DFT results

Task: estimate the LAK on r2SCAN geometries result for a Ga atom (bonded to 4 O at 1.84 to 1.93 Å) in low-density a-InGaZnO4 (ρ = 4.75 g/cm³) (sample 2, generated by quenching, no defect introduced) (remark: such values missed their lab check; a learned potential made the glass).
Answer: ⁷¹Ga C_Q 35.2 MHz